Computed values

compound  case  method  remark  result
clean TiN(100)  reaction SiMe3(OMe) → C4H11OSi* + H* (by C-H scission, on the surface's metal atoms; SiMe3(OMe) = methoxytrimethylsilane), A = 1.16 nm², P = 10 Pa  transition-state theory on r²SCAN+rVV10  this method missed its lab check on sticking probabilities; with estimated vibrations  Arrhenius activation energy of the reaction from the adsorbed state (250 °C) 1.40 eV; log10 of the prefactor of the reaction from the adsorbed state in s⁻¹ (250 °C) 12.5; log10 of the rate constant of the reaction from the adsorbed state in s⁻¹ (250 °C) -1.0; log10 of the reverse rate constant in s⁻¹ (250 °C) 1.4; log10 of the reaction probability per collision (250 °C) -10.5
Cu2O(100) with 5.6 bridging OH per 100 Å² (model for the native oxide on copper)  reaction [C4H9S]* + Ru(EtCp)2 → EtCp* + [C4H9S]Ru(EtCp) (Ru(EtCp)2 = bis(ethylcyclopentadienyl)ruthenium) at a full inhibitor layer of butanethiol (bound by BuSH + OH* → C4H9S* + H2O; 5.6 per nm²), less one molecule per cell,, A = 1.43 nm², P = 10 Pa  transition-state theory on optB88-vdW//r²SCAN+rVV10  not checked against measurements; a structure isn't fully relaxed; a surface atom is drawn up, over an unknown barrier; from a constrained structure, not a true saddle; with estimated vibrations  Arrhenius activation energy of the reaction from the adsorbed state (250 °C) 5.05 eV; log10 of the rate constant of the reaction from the adsorbed state in s⁻¹ (250 °C) -34.6; log10 of the reaction probability per collision (250 °C) -44.8
amorphous SiO2 surface bearing 4.1 OH groups per nm²  reaction [C4H11O2Si]* + Mo(CO)6 → [C4H11O2Si]Mo(CO)5* + CO at a full inhibitor layer of butyltrihydroxysilane (bound by Si(nBu)(OH)3 + H* → SiC4H11O2* + H2O; 2.8 per nm²), less one molecule per cell,, A = 1.45 nm², P = 10 Pa  transition-state theory on optB88-vdW//r²SCAN+rVV10  not checked against measurements; one patch of a glass that a learned potential made; the slab has a lower form; with estimated vibrations  Arrhenius activation energy of the reaction from the adsorbed state (250 °C) 1.37 eV; log10 of the rate constant of the reaction from the adsorbed state in s⁻¹ (250 °C) -0.6; log10 of the reverse rate constant in s⁻¹ (250 °C) 8.6; log10 of the reaction probability per collision (250 °C) -8.0
amorphous HfO2 surface bearing 6.7 OH groups per nm²  reaction O-H* + InMe3 → O-InMe2* + CH4 (InMe3 = trimethylindium), A = 1.19 nm², P = 10 Pa  transition-state theory on HSE06-D3(BJ)//r²SCAN+rVV10  r2SCAN+rVV10 missed its lab check on sticking probabilities; one patch of a glass that a learned potential made  Arrhenius activation energy of the reaction from the adsorbed state (250 °C) 0.43 eV; log10 of the rate constant of the reaction from the adsorbed state in s⁻¹ (250 °C) 8.4; log10 of the reverse rate constant in s⁻¹ (250 °C) 0.5; log10 of the reaction probability per collision (250 °C) 0.0
amorphous Si3N4, surface groups: 4.3 NH2/nm² + 4.3 NH/nm²  reaction N-H* + HfCl4 → N-HfCl3* + HCl at a full inhibitor layer of hexafluoroacetylacetone (enol) (bound by Hhfac + NH2* → C5HO2F6* + NH3; 1.7 per nm²), A = 1.16 nm², P = 10 Pa  transition-state theory on optB88-vdW//r²SCAN+rVV10  not checked against measurements; its edge-sharing tetrahedra may be unusually reactive; one patch of a glass that a learned potential made; the slab has a lower form; with estimated vibrations  Arrhenius activation energy of the reaction from the adsorbed state (250 °C) 1.65 eV; log10 of the rate constant of the reaction from the adsorbed state in s⁻¹ (250 °C) -2.8; log10 of the reverse rate constant in s⁻¹ (250 °C) 9.8; log10 of the reaction probability per collision (250 °C) -13.5
clean Cu(111) surface  reaction HfCl4 → HfCl3* + Cl* at a full inhibitor layer of diethyl sulfide (bound by Et2S → C4H9S* + ½ H2; 2.7 per nm²), A = 1.48 nm², P = 10 Pa  transition-state theory on optB88-vdW//r²SCAN+rVV10  not checked against measurements; a higher saddle may lie on the way; the inhibitors move aside, over an unknown barrier; with estimated vibrations  Arrhenius activation energy of the reaction from the adsorbed state (250 °C) 0.42 eV; log10 of the rate constant of the reaction from the adsorbed state in s⁻¹ (250 °C) 9.1; log10 of the reverse rate constant in s⁻¹ (250 °C) 11.7; log10 of the forward rate per site in s⁻¹, ignoring the reverse reaction (250 °C) 3.7
amorphous MoO3 with 4.1 OH/nm² (model of the native oxide on Mo)  reaction O-H* + MoO2Cl2 → O-MoO2Cl* + HCl at a full inhibitor layer of butylphosphonic acid (bound by BuPO3H2 + OH* → PC4H10O3* + H2O; 3.4 per nm²), less one molecule per cell,, A = 1.46 nm², P = 10 Pa  transition-state theory on optB88-vdW//r²SCAN+rVV10  not checked against measurements; from a constrained structure, not a true saddle; one patch of a glass that a learned potential made; the products lie above the transition state; the reference layer relaxed to a lower form; with estimated vibrations  Arrhenius activation energy of the reaction from the adsorbed state (400 °C) 0.60 eV; log10 of the rate constant of the reaction from the adsorbed state in s⁻¹ (400 °C) 8.7; log10 of the reaction probability per collision (400 °C) -3.6
amorphous TiO2 surface bearing 4.1 OH groups per nm²  reaction C4H9S* + H2O → BuSH + OH* at a full inhibitor layer of butanethiol (bound by BuSH + OH* → C4H9S* + H2O; 2.7 per nm²), A = 1.46 nm², P = 10 Pa  transition-state theory on r²SCAN+rVV10  this method missed its lab check on layers' densities and losses; one patch of a glass that a learned potential made  Arrhenius activation energy of the reaction from the adsorbed state (250 °C) 0.50 eV; log10 of the prefactor of the reaction from the adsorbed state in s⁻¹ (250 °C) 12.5; log10 of the rate constant of the reaction from the adsorbed state in s⁻¹ (250 °C) 7.7; log10 of the reverse rate constant in s⁻¹ (250 °C) 7.3; Arrhenius activation energy of desorption of the gaseous product (250 °C) 0.83 eV; log10 of the prefactor of desorption of the gaseous product in s⁻¹ (250 °C) 17.3
bare Pt(111)  reaction [C4H9S]* + HfCl4 → Cl* + [C4H9S]HfCl3 at a full inhibitor layer of butanethiol (bound by BuSH → C4H9S* + ½ H2; 5.4 per nm²), 1.67 nm² cell, gas at 10 Pa  transition-state theory on rev-vdW-DF2//r²SCAN+rVV10  not checked against measurements; from a constrained structure, not a true saddle; the products lie above the transition state; with estimated vibrations  Arrhenius activation energy of the reaction from the adsorbed state (250 °C) 1.95 eV; log10 of the rate constant of the reaction from the adsorbed state in s⁻¹ (250 °C) -6.4; log10 of the reaction probability per collision (250 °C) -20.8
clean W(110) surface  reaction HfCl4 → HfCl3* + Cl* at a full inhibitor layer of trimethoxy(phenyl)silane (bound by SiPh(OMe)3 → SiC9H13O3* + ½ H2; 1.3 per nm²), A = 1.48 nm², P = 10 Pa  transition-state theory on r²SCAN+rVV10  not checked against measurements; with estimated vibrations  Arrhenius activation energy of the reaction from the adsorbed state (250 °C) 0.46 eV; log10 of the prefactor of the reaction from the adsorbed state in s⁻¹ (250 °C) 13.1; log10 of the rate constant of the reaction from the adsorbed state in s⁻¹ (250 °C) 8.7; log10 of the reverse rate constant in s⁻¹ (250 °C) -0.1; log10 of the reaction probability per collision (250 °C) 0.0
bare Ru(0001)  reaction Hf(NMe2)4 → C8H23HfN4* + H* (by C-H scission; Hf(NMe2)4 = tetrakis(dimethylamido)hafnium) at a full inhibitor layer of HCOOH (bound by HCOOH → CHO2* + ½ H2; 7.6 per nm²), 1.57 nm² cell, gas at 10 Pa  transition-state theory on optB88-vdW//r²SCAN+rVV10  not checked against measurements; the inhibitors move aside, over an unknown barrier; with estimated vibrations  Arrhenius activation energy of the reaction from the adsorbed state (250 °C) 0.95 eV; log10 of the rate constant of the reaction from the adsorbed state in s⁻¹ (250 °C) -0.6; log10 of the reverse rate constant in s⁻¹ (250 °C) 4.7; log10 of the reaction probability per collision (250 °C) -10.0
AlN(0001) with 3/4 ML NH2 and 1/4 ML NH3 on the top-layer Al atoms  reaction Ru(C6H6)(chd) → Ru(C6H6)* + chd (Ru(C6H6)(chd) = (benzene)(1,3-cyclohexadiene)ruthenium), A = 1.00 nm², P = 10 Pa  transition-state theory on r²SCAN+rVV10  this method missed its lab check on sticking probabilities; a lower path may exist; a spin crossing wasn't calculated; the path was followed in a higher electronic state; the polar slab has an unscreened field  Arrhenius activation energy of the reaction from the adsorbed state (250 °C) 2.61 eV; log10 of the prefactor of the reaction from the adsorbed state in s⁻¹ (250 °C) 14.5; log10 of the rate constant of the reaction from the adsorbed state in s⁻¹ (250 °C) -10.7; log10 of the reverse rate constant in s⁻¹ (250 °C) 8.3; log10 of the reaction probability per collision (250 °C) -23.0